- Hf₆C₅N (space group C2/m, monoclinic), dilute limit of Re doping: r2SCAN heat of solution of Re 1.53 eV, heat of solution of Re at saturation 1.66 eV, change of volume by one atom of Re -5.2 Å³